According to r2SCAN, La₂Ni₅Pt₅ (Pmmm, no. 47) has a number of electrons in occupied 5d states per La atom of 2.2, an occupied La 5d band center relative to the Fermi level of -3.22 eV, a number of electrons in occupied 4f states per La atom of 0.2, an occupied La 4f band center relative to the Fermi level of -2.07 eV, a number of electrons in occupied 3d states per Ni atom of 8.8 and an occupied Ni 3d band center relative to the Fermi level of -1.69 eV.

According to r2SCAN, K3Hg2Cl2F5 (I4/mmm) has a number of electrons in occupied 2p states per F atom of 5.8 and a band center ε_2p − E_VBM of occupied F states of -2.84 eV.

According to r2SCAN, TiTaRhPt (I-4m2, no. 119) has a number of electrons in occupied 5d states per Pt atom of 8.8 and an occupied Pt 5d band center relative to the Fermi level of -4.47 eV.

At the r2SCAN level, NiPdGe2 (Pmn21) shows a number of electrons in occupied 3d states per Ni atom of 8.9, an occupied Ni 3d band center relative to the Fermi level of -2.28 eV, a number of electrons in occupied 4d states per Pd atom of 9.2, an occupied Pd 4d band center relative to the Fermi level of -4.37 eV, a number of electrons in occupied 4s states per Ge atom of 1.5 and an occupied Ge 4s band center relative to the Fermi level of -9.05 eV.

According to r²SCAN+rVV10, Li₂PbCeBr₈ (P-1, no. 2) has a number of electrons in occupied 4p states per Br atom of 5.4 and a band center ε_4p − E_VBM of occupied Br states of -1.61 eV.

At the r2SCAN level, CaRuIrAs₂ (I-4m2, no. 119) shows a number of electrons in occupied 4p states per As atom of 3.7 and an occupied As 4p band center relative to the Fermi level of -4.88 eV.

At the r²SCAN+rVV10 level, SrZnAsCl (R-3m, no. 166) shows a number of electrons in occupied 3d states per Zn atom of 10, a band center ε_3d − E_VBM of occupied Zn states of -6.99 eV, a number of electrons in occupied 4s states per As atom of 1.8, a band center ε_4s − E_VBM of occupied As states of -10.58 eV, a number of electrons in occupied 4p states per As atom of 4.8 and a band center ε_4p − E_VBM of occupied As states of -2.29 eV.

According to r2SCAN, Na2HPO4 (P21/c) has a number of electrons in occupied 1s states per H atom of 0.4, a band center ε_1s − E_VBM of occupied H states of -7.35 eV, a number of electrons in occupied 3p states per P atom of 1.1, a band center ε_3p − E_VBM of occupied P states of -4.53 eV, a number of electrons in occupied 2p states per O atom of 5.1 and a band center ε_2p − E_VBM of occupied O states of -2.39 eV.

At the r²SCAN+rVV10 level, YAuTe₂ (Ima2, no. 46) shows a number of electrons in occupied 4d states per Y atom of 2.0, a number of electrons in occupied 5d states per Au atom of 9.7, a band center ε_5d − E_VBM of occupied Au states of -4.14 eV, a number of electrons in occupied 5s states per Te atom of 1.8, a band center ε_5s − E_VBM of occupied Te states of -11.05 eV and a number of electrons in occupied 5p states per Te atom of 4.5.

At the r²SCAN+rVV10 level, AgBiAuSe₃ (P2₁/m, no. 11) shows a number of electrons in occupied 4d states per Ag atom of 9.7, an occupied Ag 4d band center relative to the Fermi level of -3.89 eV, a number of electrons in occupied 6s states per Bi atom of 1.9, an occupied Bi 6s band center relative to the Fermi level of -10.53 eV, a number of electrons in occupied 6p states per Bi atom of 2.4 and a number of electrons in occupied 5d states per Au atom of 9.5.

At the r²SCAN+rVV10 level, Rb₅AuP₂ (P6₃/mmc, no. 194) shows a number of electrons in occupied 4p states per Rb atom of 6.0, a band center ε_4p − E_VBM of occupied Rb states of -12.56 eV, a number of electrons in occupied 5d states per Au atom of 9.7, a band center ε_5d − E_VBM of occupied Au states of -4.14 eV, a number of electrons in occupied 3p states per P atom of 4.6 and a band center ε_3p − E_VBM of occupied P states of -1.14 eV.

According to r²SCAN+rVV10, EuGa2Te4 (Cccm) has a number of electrons in occupied 5s states per Te atom of 1.7, an occupied Te 5s band center relative to the Fermi level of -11.56 eV, a number of electrons in occupied 5p states per Te atom of 4.3 and an occupied Te 5p band center relative to the Fermi level of -3.03 eV.

According to r2SCAN, La₂Fe₁₇C₂ (C2/m, no. 12) has a number of electrons in occupied 2p states per C atom of 3.4 and an occupied C 2p band center relative to the Fermi level of -4.56 eV.

At the r²SCAN+rVV10 level, Bi2Sb3 (Cm) shows a number of electrons in occupied 6s states per Bi atom of 1.9, an occupied Bi 6s band center relative to the Fermi level of -11.17 eV, a number of electrons in occupied 6p states per Bi atom of 3.0, an occupied Bi 6p band center relative to the Fermi level of -3.28 eV, a number of electrons in occupied 5s states per Sb atom of 1.8 and an occupied Sb 5s band center relative to the Fermi level of -9.26 eV.

At the r2SCAN level, Na2PbNpO6 (P21/c) shows a number of electrons in occupied 5f states per Np atom of 3.6, a band center ε_5f − E_VBM of occupied Np states of -1.60 eV, a number of electrons in occupied 2p states per O atom of 4.7 and a band center ε_2p − E_VBM of occupied O states of -2.30 eV.

According to r²SCAN+rVV10, Cs₃Ca₂NpS₆ (C2/m, no. 12) has a number of electrons in occupied 5p states per Cs atom of 6.0, a band center ε_5p − E_VBM of occupied Cs states of -8.31 eV, a number of electrons in occupied 6d states per Np atom of 2.6, a number of electrons in occupied 5f states per Np atom of 3.9, a band center ε_5f − E_VBM of occupied Np states of -0.96 eV and a number of electrons in occupied 3p states per S atom of 5.0.

At the r2SCAN level, In₇Bi (I4/mmm, no. 139) shows a number of electrons in occupied 5s states per In atom of 1.4, an occupied In 5s band center relative to the Fermi level of -4.50 eV, a number of electrons in occupied 5p states per In atom of 1.7, an occupied In 5p band center relative to the Fermi level of -3.56 eV, a number of electrons in occupied 6s states per Bi atom of 1.8 and an occupied Bi 6s band center relative to the Fermi level of -10.66 eV.

According to r²SCAN+rVV10, TlAg2AuBr8 (P-1) has a number of electrons in occupied 6s states per Tl atom of 1.2, a band center ε_6s − E_VBM of occupied Tl states of -6.05 eV, a number of electrons in occupied 6p states per Tl atom of 1.4, a number of electrons in occupied 4d states per Ag atom of 9.9, a band center ε_4d − E_VBM of occupied Ag states of -2.04 eV and a number of electrons in occupied 5d states per Au atom of 9.2.

At the r2SCAN level, RbCuO2 (Cmcm) shows a number of electrons in occupied 4p states per Rb atom of 6.0, a band center ε_4p − E_VBM of occupied Rb states of -9.78 eV, a number of electrons in occupied 3d states per Cu atom of 9.0, a band center ε_3d − E_VBM of occupied Cu states of -3.10 eV, a number of electrons in occupied 2p states per O atom of 5.1 and a band center ε_2p − E_VBM of occupied O states of -2.51 eV.

At the r2SCAN level, Zr10CoSb5 (I422) shows a number of electrons in occupied 4d states per Zr atom of 3.2, an occupied Zr 4d band center relative to the Fermi level of -1.74 eV, a number of electrons in occupied 3d states per Co atom of 7.7, an occupied Co 3d band center relative to the Fermi level of -2.37 eV, a number of electrons in occupied 5s states per Sb atom of 1.4 and an occupied Sb 5s band center relative to the Fermi level of -10.30 eV.

According to r²SCAN+rVV10, Sc₄BBr₆ (Pbam, no. 55) has a number of electrons in occupied 3d states per Sc atom of 1.7, an occupied Sc 3d band center relative to the Fermi level of -3.05 eV, a number of electrons in occupied 2p states per B atom of 2.9, an occupied B 2p band center relative to the Fermi level of -1.58 eV, a number of electrons in occupied 4p states per Br atom of 5.4 and an occupied Br 4p band center relative to the Fermi level of -4.86 eV.

At the r²SCAN+rVV10 level, LiUSb₂S₆ (P2₁/c, no. 14) shows a number of electrons in occupied 3p states per S atom of 4.5 and a band center ε_3p − E_VBM of occupied S states of -2.21 eV.

According to r2SCAN, Ni6InSb (Pmm2) has a number of electrons in occupied 5s states per Sb atom of 1.6, an occupied Sb 5s band center relative to the Fermi level of -11.04 eV, a number of electrons in occupied 5p states per Sb atom of 3.6 and an occupied Sb 5p band center relative to the Fermi level of -5.20 eV.

According to r2SCAN, RbUSbO6 (Imma) has a number of electrons in occupied 4p states per Rb atom of 6.0, a band center ε_4p − E_VBM of occupied Rb states of -9.41 eV, a number of electrons in occupied 6d states per U atom of 1.7, a band center ε_6d − E_VBM of occupied U states of -3.39 eV, a number of electrons in occupied 5f states per U atom of 2.4 and a band center ε_5f − E_VBM of occupied U states of -2.13 eV.